Simulation summary

r2SCAN meta-GGA predicts that Cu5O4F in P21/m has a net spin moment of 0.00 μB per atom.
B3LYP predicts that ThTaN3 in Pnma has a net spin moment of 0.00 μB per atom.